Computed values

formula & symmetry & system & functional & remark & electron effective mass [electron masses] \\
\hline
As$_{5}$Ga$_{6}$P & C2 & - & HSE06 hybrid DFT & - & 0.07 \\
Ba$_{3}$O$_{7}$Ti$_{2}$ & Imm2 & - & r2SCAN-L & - & 0.96 \\
PbSSeZn & P6$_{3}$mc & - & DFT (PBEsol) & - & 0.80 \\
C$_{2}$CuN$_{3}$ & Cmcm & ε_[001] = +1%, uniaxial & rev-vdW-DF2 & - & 0.38 \\
SrGaAlS4 & P4/nbm & - & DFT (PBEsol) & - & 0.37 \\
CdPb$_{5}$Se$_{3}$Te$_{3}$ & P3m1 & (11-20) biaxial strain, ε = -1.5% & HSE06 hybrid DFT & doubtful & 0.19 \\
C$_{5}$FeO$_{5}$ & C2/c & (001) biaxial strain, ε = +2% & r2SCAN+D3(BJ) & doubtful: two programs disagree under rVV10 & 3.90 \\
AgPbI3 & Cmcm & - & DFT (PBEsol) & - & 0.36 \\
C$_{2}$H$_{3}$N & P2$_{1}$/c & under an applied pressure of 6 GPa & vdW-DF2 & - & 1.54 \\
C$_{7}$H$_{5}$Cl$_{2}$NO$_{2}$ & P-1 & lattice parameters set to C$_{7}$H$_{5}$Br$_{2}$NO$_{2}$ values & r2SCAN meta-GGA & doubtful & 5.99 \\
S & C2/c & shear strain of +1.5% between the [010] and [001] directions & r2SCAN meta-GGA & - & 0.54 \\
B2 MgO & - & under an applied pressure of 4 GPa & DFT (PBEsol) & - & 0.29 \\
GeLi$_{2}$S$_{3}$SeSr & Cm & - & DFT (PBEsol) & - & 0.41 \\
AlBr$_{4}$Hg & P-1 & - & HSE06+D3(BJ) & - & 1.18 \\
Al$_{2}$In$_{2}$STe$_{3}$ & P3m1 & - & DFT-LDA & - & 0.12 \\
BaS$_{3}$Sn & Cmcm & - & r2SCAN meta-GGA & - & 0.19 \\
CdHgS$_{2}$ & Pna2$_{1}$ & (001) biaxial strain, ε = +1.5% & r2SCAN meta-GGA & - & 0.09 \\
InAsS3Se & P1 & on the lattice of InPS3Se & rSCAN & - & 0.74 \\
scheelite LuO$_{4}$V & - & (001) biaxial strain, ε = -0.8% & r2SCAN meta-GGA & - & 2.25 \\
CaLaAuSSe2 & Cmcm & at 2 GPa & r2SCAN meta-GGA & - & 0.28 \\
Cu2SiSe3 & P21/c & +1.5% biaxial strain in the (001) plane, other dimensions held & r2SCAN meta-GGA & - & 0.16 \\
wurtzite-kesterite Ag$_{2}$S$_{4}$SiZn & - & ε_[010] = -1.5%, uniaxial & DFT (PBEsol) & - & 0.19 \\
Al$_{5}$As$_{3}$In$_{2}$P$_{4}$ & R3m & - & r2SCAN meta-GGA & - & 0.34 \\
SnClF3 & Cmcm & at 3 GPa & r2SCAN+D3(BJ) & - & 0.52 \\
Cd4GeSiO8 & P2/m & - & HSE06 hybrid DFT & - & 0.23 \\
Ga3Al2P4As & R3m & +1.5% biaxial strain in the (0001) plane, other dimensions held & MS1 & doubtful & 0.38 \\
SrHgF4 & Cmcm & - & SOGGA & - & 0.48 \\
Br$_{2}$I$_{2}$Ti & Cmmm & shear strain of +5.4% between the [001] and [100] directions & SCAN & doubtful & 0.63 \\
InAlS2 & I-42d & - & rev-vdW-DF2 & - & 0.38 \\
GaO$_{4}$V & C2/m & lattice parameters set to GaNbO$_{4}$ values & r2SCAN meta-GGA & doubtful & 2.59 \\
Mg2Al2O5 & P63/mmc & - & r2SCAN meta-GGA & - & 0.37 \\
Br$_{5}$Rb$_{2}$STa & I4mm & lattice parameters set to Cs$_{2}$TaSBr$_{5}$ values & EV93 & doubtful & 1.76 \\